Calculated properties

compound	space group	system	method	remark	surface energy [J/m2]
Ga3Al2P4Sb	Imm2	(010) surface, 7.9 Å film	r2SCAN+rVV10	-	0.95
AtCoO6Ra	P312	(11-20) surface plane, 5.2 Å film	SCAN+rVV10	doubtful: it includes the strain energy of another functional's geometry	0.76
AuPd2Zn	Fm-3m	(110) surface plane, 8.8 Å film	WC	doubtful: it includes the strain energy of another functional's geometry	1.55
Ge2NbTa2	P4/mbm	(100) surface plane, 6.8 Å film	GGA-PBEsol	-	2.40
2H-CuO2Y	P63/mmc	(11-20) surface plane, 7.0 Å film	HSE	-	0.99
BaCu2S2	Pnma	(001) surface plane, 20.4 Å film	GGA-PBEsol	-	0.72
Y4Sc3	I4/mmm	(101) surface, 3.4 Å film	r²SCAN	doubtful: it includes the strain energy of another functional's geometry	1.19
Bi2SeTe2	P21/m	(010) surface plane, 10.8 Å film	GGA-PBEsol	doubtful: the cell's symmetry or starting geometry may have kept it from a lower structure	0.32
SiTi	Cmcm	(010) surface plane, 4.7 Å film	HSE12s	doubtful: it includes the strain energy of another functional's geometry	1.76
Co4FeNi7	P-1	(001) surface plane, 18.0 Å film	GGA-PBEsol	-	2.45
Ni4Al	Imma	(001) surface, 17.8 Å film	GGA-PBEsol	-	2.45
PbS2Sn	C2/m	(010) surface plane, 6.2 Å film	GGA-PBEsol	-	0.53